With TASK, we obtain for interstitial O near the interface of Al2O3 on cation-terminated In0.5Ga0.5As(001) (0.8 Å into the In0.5Ga0.5As from interface 2, the lower cation-terminated (001) face of In0.5Ga0.5As against Al2O3, bonded to 1 As + 1 In at charge 0, bonded to 1 Ga + 2 In at charge -2) (remark: one site in one model; the same calculation in HSE06 missed its lab check) a 0/-2 trap level above the In0.5Ga0.5As valence band edge of 0.69 eV.